Computed values

* tetragonal intermetallic LaZnGa$_{3}$ [I$\bar{4}$m2]: LDA DOS within ~0.2 eV of E$_{F}$ 0.288 states/eV per atom